First-principles data

Crystal; Symmetry; Functional; Volume [Å³ per atom]
La₄Sn₃PbO₄; I4mm; HISS; 23
In₃SbTe₂; C2/c; SevenNet-l3i5 (machine-learned potential); 30
Nb₂CoAl₃; P6₃/mmc; MACE-MPA-0 (machine-learned potential); 15
MgCdTe2; R3m; PET-OMat-S (machine-learned potential); 35
ScAgTe₂; R3m; PET-OMAD-S+D3(BJ) (machine-learned potential); 27
MgYPt₂; Fm-3m; PBEsol; 18
In₅Sn; R32; PBEsol; 26
ScIn₃C₂S₂; R-3m; r2SCAN; 17